Computed values

| formula | symmetry | theory | result |
|---|---|---|---|
| Sr4Ti3TaO12 | Im-3m | r2SCAN+U | Ti 3d electron count per atom (filled states) 2.0; mean energy of the filled titanium 3d states measured from the Fermi level -5.72 eV; Ta 5d electron count per atom (filled states) 2.5; mean energy of the filled tantalum 5d states measured from the Fermi level -7.18 eV; O 2p electron count per atom (filled states) 5.1; mean energy of the filled oxygen 2p states measured from the Fermi level -5.39 eV |
| LuOsH₅ | Cmcm, No. 63 | r²SCAN | H 1s electron count per atom (filled states) 1.1; occupied H 1s band centre relative to the VBM -5.00 eV |
| Hf₃Zr₂Sn | Cmmm, No. 65 | r²SCAN | Sn 5p electron count per atom (filled states) 3.1; mean energy of the filled tin 5p states measured from the Fermi level -3.02 eV |
| Hf₂Rh₂BiSb | Pm, No. 6 | r²SCAN | Hf 5d electron count per atom (filled states) 2.9; occupied Hf 5d band centre relative to the VBM -2.43 eV; Rh 4d electron count per atom (filled states) 8.4; occupied Rh 4d band centre relative to the VBM -2.94 eV; Bi 6s electron count per atom (filled states) 1.6; occupied Bi 6s band centre relative to the VBM -11.70 eV |